First-principles data

surface reaction CH2CC_ads → CHCC_ads + H_ads on RhAl(110), Al/Rh termination by r2SCAN+rVV10//rev-vdW-DF2 (remark: not checked against measurements) → reaction energy for separately adsorbed reactants and products 0.34 eV
a-SiO2 surface at a coverage of 4.1 OH/nm², band of the rock of CH3 bonded to N (mixed with the antisymmetric N-C stretch of CH3 bonded to N; the 4th highest in wavenumber of 4 such; one mode per cell) at the reacting site after the step O-H* + O-Hf(C5H5)(NMe2)2* → (O)2Hf(C5H5)(NMe2)* + HNMe2 (earlier: HfCp(NMe2)3 binds at O-H and loses NMe2 as HNMe2), 1.5 nm² supercell by PBEsol (remark: not checked against measurements; one small patch, and a learned potential made the glass; the product may have lower forms; rough, from few k-points) → in-plane IR intensity per cell (x + y) 7.4 km/mol
hydroxylated (-111) surface of monoclinic HfO2 with 2.3 terminal and 2.3 bridging OH groups per nm², N atom (bonded to 2 C and Hf) of intact adsorbed Hf(NEtMe)4, 0.76 nm⁻² coverage by r2SCAN on r2SCAN+rVV10 geometries → ground-state partial charge on N from Bader analysis -1.29 e, QTAIM charge of N in the presence of the core hole, including the hole's charge -1.20 e, gain in QTAIM electron population of the adsorbate due to the core hole (exaggerates the charge transfer) 0.19
InGaZnO4 (P2/m), silver replacing gallium (Ag_Ga), -2 charge state, Ga and Zn arranged in ordered rows by r2SCAN → mean QTAIM charge q(Ga) of 2 atoms 3.4 Å from the centre of the defect 1.91 e, mean QTAIM charge q(Zn) of 2 atoms 3.4 Å from the centre of the defect 1.31 e, net atomic charge from Bader analysis for one In atom 3.6 Å from the center of the defect 1.93 e, net atomic charge from Bader analysis for one O atom 4.1 Å from the center of the defect -1.31 e
polar orthorhombic HfO2 (space group Pca2_1) with 6.25% of the cations replaced by Y and 6.25% by Ta, (001) film, -2% epitaxial strain, one Hf28Y2Ta2O64 SQS supercell by r2SCAN+rVV10 → CN_eff(O) 3.4, average bond length of O 2.112 angstrom
Si dangling bond (backed by two Si and one O) with added F near the interface of La-doped HfO2/SiO2 on Si(001), 0.5 Å deep in Si, interface 1, top SiO2/Si(001) interface by HSE06 (remark: one site in one model) → integrated spin density in charge state 0 0.00 Bohr magnetons, closest-neighbor bond length of the F atom, to Si, charge state 0 1.596 angstrom, partial charge of the fluorine atom from intrinsic atomic orbitals, charge state 0 -0.54 e
tetragonal (P4mm) PbTiO3(001) sandwiched between SrO-terminated SrRuO3(001) electrodes under short-circuit conditions, 17 cation planes thick, ending in TiO2, cubic perovskite SrRuO3 strained to fit the film, abrupt single-domain model, with Al in place of all the outermost cations at its top interface, polarized toward the top interface, planes counted from the interface that the polarization points away from by r2SCAN+rVV10 (remark: not checked against measurements) → N(E_F) in cation plane 1 0.012 per eV per cation, N(E_F) in cation plane 2 0.0044 per eV per cation, N(E_F) in cation plane 3 0.00047 per eV per cation, N(E_F) in cation plane 4 0.00038 per eV per cation, N(E_F) in cation plane 5 3.1e-05 per eV per cation, N(E_F) in cation plane 6 4.5e-05 per eV per cation
Σ29 (730)[001] symmetric tilt grain boundary in bcc W by PBEsol (remark: not checked against measurements) → W_sep 5.36 J/m^2
Si-substituted GaAs (F-43m, 3.12% Si occupancy on the As site, 6.9×10²⁰ cm⁻³), neutral dopants in a periodic supercell, undoped r2SCAN lattice parameters, without SOC by HSE06 on r2SCAN geometries (remark: this method missed its lab check) → blue shift of the absorption edge 0.398 eV, m*_opt (holes) 0.398 m₀, bare plasma energy 1.54 eV
Al2O3/cation-terminated In0.5Ga0.5As(001), O atom (bonded to 1 Al at 1.77 Å and 1 Ga at 1.80 Å with an angle of 116°; 1.8 Å from the defect's centre; 0.1 Å into the amorphous Al2O3 from the interface) at a Ga dangling bond (backed by two As and one O) (charge +1; 0.9 Å into the In0.5Ga0.5As from the interface) in a stack by HSE06 ΔSCF (remark: atoms' shifts narrowly missed their lab check; one small model of the interface; the alloy is an ordered stand-in) → ΔBE(O 1s) vs. the interior mean of defect-free amorphous Al2O3 -0.86 eV
clean C54-TiSi2(001), reaction MoCl5 → MoCl4* + Cl* at a full inhibitor layer of aniline (bound by aniline → C6H6N* + H*; 4.5 per nm²), 1.57 nm² surface unit cell by rev-vdW-DF2//r2SCAN+rVV10 (remark: not checked against measurements; other bonds change too; the inhibitors move aside, over an unknown barrier; the slab has a lower form) → ΔE_rxn (separated reactants → adsorbed products) -0.21 eV
V2N (P-31m), cobalt diffusion by exchange with a vacancy, replacing vanadium, with a vanadium-site vacancy as its partner by r2SCAN (remark: not checked against measurements) → E_b(solute–vacancy), with E_b > 0 for attraction 0.40 eV